Formula & Space group & Case & Method & Result \\
\hline
In2GaTe2Se & Immm & +3% uniaxial strain along [010], other dimensions held & PET-MAD-S 1.6 (machine-learned potential) & strain energy 5.330 meV per atom; uniaxial stress σ (positive in tension) 2.005 GPa \\
SrIn2S4 & Cccm & +1.5% shear strain between [010] and [100] & PBE & theoretical electronic band gap 2.13 eV \\
AuO$_3$Sc & C2/c & - & PBE & mean Sc-site bond distance (CN = 4) 2.106 Å \\
LiCuInS3 & Imm2 & - & PBE & average volume per atom 19.3 A^3/atom \\